Simulation summary

Q: What does DFT-PBEsol give for chalcopyrite NaPN2 in I-42d (-0.8% biaxial strain in the (001) plane) (remark: doubtful)?
A: The reciprocal of the direction-averaged inverse hole effective mass is 1.545 m₀.

Task: estimate the vdW-DF-cx result for V2Sn2S7Se in Cm (no spin).
Answer: mean density of states in a window of roughly ±0.4 eV centred on EF 0.538 states/eV per atom and ΔE with respect to the FM-initialized state 29.43 meV per V atom